First-principles data

bare InSb(110) surface, reaction Al(CH3)3(g) → Al(CH3)2* + CH3* (dissociative adsorption; Al(CH3)2 goes to the Sb atom and CH3 to the In atom) at two bonded surface atoms (bare In and bare Sb), 1.80 nm² surface cell | r2SCAN+rVV10 | zero-point energy correction to the activation energy from the adsorbed state 0.00 eV | change in the transition-state energy on including ZPE, versus separated reactants 0.04 eV | zero-point energy correction to the adsorption energy before reaction 0.05 eV | ZPE(product) − ZPE(separated reactants) 0.05 eV
Si(100)-(2×1), with one F on each dimer atom, etch step (*Si)2(*SiF)Si• + SF4(g) → (*Si)2(*SiF)SiF + SF3(g) (the dangling bond taking F from SF4), 1.18 nm² cell | r2SCAN+rVV10 | ZPE correction to the activation energy from the adsorbed state -0.03 eV | transition-state ZPVE relative to that of the separated reactants -0.02 eV | ZPE correction to the reactant adsorption energy 0.01 eV
α-cristobalite SiO$_{2}$(101) with a single-silanol density of 4.9 nm⁻², reaction O-H* + Ge2H6 → O-GeH3* + GeH4 (first ligand exchange; GeH3 = germyl), 1.63 nm² supercell | r2SCAN+rVV10 | zero-point energy correction to the activation barrier from the adsorbed state -0.05 eV | vibrational zero-point contribution to the saddle-point energy relative to the reactants at infinite separation -0.03 eV | zero-point energy correction to the adsorption energy before reaction 0.02 eV | vibrational zero-point energy of the separated products relative to the separated reactants -0.06 eV
Ti(0001) with 3.4 F per nm² on its terrace, etch step *TiF + *F → TiF2(g) (the Ti is an adatom, and takes F from the terrace), 1.19 nm² cell | r2SCAN+rVV10 (remark: r2SCAN+rVV10's magnetism here may be an artefact) | ZPE correction to the activation energy -0.02 eV
Ge(111) terminated with one H per outermost Ge atom, etch step (*Ge)3Ge(OCH3) + HF(g) → (*Ge)2GeF(OCH3) + *GeH (HF breaking the Ge-Ge back bond), 1.25 nm² surface cell | r2SCAN+rVV10 | zero-point correction to the activation barrier from the adsorbed state -0.16 eV | difference in zero-point vibrational energy between the transition state and the separated reactants -0.08 eV | zero-point correction to the adsorption energy before reaction 0.08 eV | ZPVE correction to ΔE$_{rxn}$ (product relative to separated reactants) 0.00 eV
GaAs(111)B-2×2 free of foreign adsorbates, reaction HCl(g) → Cl* + H* (dissociative adsorption) at two atoms of one trimer (bare As and bare As), 1.66 nm² surface cell | r2SCAN+rVV10 | zero-point energy correction to the activation energy from the adsorbed state -0.03 eV | change in the transition-state energy on including ZPE, versus separated reactants 0.00 eV | zero-point energy correction to the adsorption energy before reaction 0.03 eV | ZPE(product) − ZPE(separated reactants) 0.03 eV
hydroxylated bixbyite In2O3(111), with 3.4 bridging OH per nm², reaction OH* + NH3 → NH2* + H2O (surface group's replacement), 1.78 nm² cell | r2SCAN+rVV10 | zero-point energy correction to the activation energy from the adsorbed state -0.04 eV | change in the transition-state energy on including ZPE, versus separated reactants 0.08 eV | zero-point energy correction to the adsorption energy before reaction 0.12 eV | zero-point vibrational contribution to the energy of reaction, from isolated reactants to isolated products -0.01 eV
(110)-oriented GaP surface, otherwise free of adsorbates, reaction Cl* + H* → HCl(g) (recombinative desorption) at two bonded surface atoms (Ga-Cl and P-H), 1.25 nm² supercell | r2SCAN+rVV10 | ZPE correction to the activation barrier -0.11 eV | zero-point vibrational energy correction to the reaction energy with the products separated -0.07 eV
clean (110) surface of InP, etch step *PH2 + *PH → *P + PH3(g) (PH3 forming from PH2 and a neighbouring PH; once the site has reacted with 3 HBr), 1.47 nm² surface cell | r2SCAN+rVV10 (remark: the initial surface may have a lower form; the reference surface relaxed to a lower form; the saddle covers only a later part of the step) | ZPE correction to the activation energy -0.10 eV
hydroxylated HfO$_{2}$ (monoclinic) ($\bar{1}$11), 2.3 terminal + 2.3 bridging OH/nm^2, reaction O-SiH2(NHtBu)* + H2O → O-SiH2(OH)* + tBuNH2 (co-reactant's ligand exchange; following O-H* + SiH2(NHtBu)2 → O-SiH2(NHtBu)* + tBuNH2; the grafted Si is bonded to two O of the surface), 1.31 nm² surface cell | r2SCAN+rVV10 | zero-point energy correction to the activation energy from the adsorbed state -0.04 eV | change in the transition-state energy on including ZPE, versus separated reactants 0.09 eV | zero-point energy correction to the adsorption energy before reaction 0.12 eV
Ru(10$\bar{1}$0) with 1.1 Cl/nm² on the terrace, etch step *RuCl2 + *Cl → RuCl3(g) (the Ru is an adatom, and takes Cl from the terrace), 0.92 nm² surface cell | r2SCAN+rVV10 (remark: its electronic state is in doubt; r2SCAN+rVV10's magnetism here may be an artefact) | ZPE correction to the activation energy -0.01 eV
β-Si$_{3}$N$_{4}$(0001) functionalized with 6.0 NH$_{2}$ and 6.0 NH per square nanometer, reaction N-H* + N-Ti(NMe2)3* → (N)2Ti(NMe2)2* + HNMe2 (later ligand exchange; following N-H* + Ti(NMe2)4 → N-Ti(NMe2)3* + HNMe2; the grafted Ti is bonded to one NH of the surface), 1.50 nm² supercell | r2SCAN+rVV10 | ZPE correction to the activation barrier -0.12 eV